gas-phase negative ion formation via e⁻ + RhI3 → RhI2 + I⁻; r2SCAN-D4//ωB97X-D3(BJ) (remark: not checked against measurements; the double hybrid and the other functionals disagree; a ground state's spin is unsure); thermochemical reaction threshold ΔE(0 K): -1.31 eV
gas-phase dissociative ionization e⁻ + GeH2(tBu) → GeH(tBu) + H⁺ + 2 e⁻; PBE0-D3(BJ)//ωB97X-D3(BJ) (remark: not checked against measurements); thermochemical reaction threshold ΔE(0 K): 16.07 eV
the gas-phase ion-pair formation e⁻ + SnCl3(OSiH3) → SnCl2(OSiH3)⁺ + Cl⁻ + e⁻; B2GP-PLYP-D3(BJ)//ωB97X-D3(BJ) (remark: not checked against measurements); thermochemical reaction threshold ΔE(0 K): 8.44 eV
the gas-phase dissociative ionization e⁻ + IrCp(CO)(NCMe) → IrCp(NCMe)⁺ + CO + 2 e⁻, NCMe: acetonitrile; B2GP-PLYP-D3(BJ)//ωB97X-D3(BJ) (remark: not checked against measurements); thermochemical reaction threshold ΔE(0 K): 8.69 eV
gas-phase dissociative electron attachment e⁻ + nacnac → CH3NC(CH3)CHC(CH3)N⁻ + CH3, parent molecule: the neutral radical of the N,N'-dimethyl-2,4-pentanediiminato ligand; ωB97M-V//ωB97X-D3(BJ) (remark: not checked against measurements); thermochemical reaction threshold ΔE(0 K): 1.19 eV
the gas-phase dissociative electron attachment e⁻ + MoO2(OH)2 → MoO2(OH) + OH⁻; ωB97M-V//ωB97X-D3(BJ) (remark: not checked against measurements); thermochemical reaction threshold ΔE(0 K): 2.82 eV
gas-phase dissociative electron attachment e⁻ + SnH2(OMe)2 → SnH(OMe)2 + H⁻; r2SCAN-D4//ωB97X-D3(BJ) (remark: not checked against measurements); thermochemical reaction threshold ΔE(0 K): 2.21 eV
gas-phase DEA pathway of Rh(CO)(NO) with Rh(NO)⁻ as the ionic fragment and CO as the neutral fragment; B2GP-PLYP-D3(BJ)//ωB97X-D3(BJ) (remark: not checked against measurements; spin-contaminated); thermochemical reaction threshold ΔE(0 K): 1.42 eV